Calculated properties

| formula | case | theory | remark | depth of the projectile (below the host's highest atom, negative above it) [Å] |
|---|---|---|---|---|
| dimerized Si(100) (2×1) with a single F chemisorbed on every dimer atom | one impact of a neutral 75 eV Ar atom, θ_i = 0°, aim point 0.1 Å off the centre of the largest gap between the top atoms, impact parameters 1.89 Å to Si (1.2 Å below the top) and 0.15 Å to Si (2.5 Å below the top), T = 0 K, at the instant of maximum force on the projectile | r2SCAN molecular dynamics | the slab is thin for this impact; one trajectory, not a mean | 1.39 |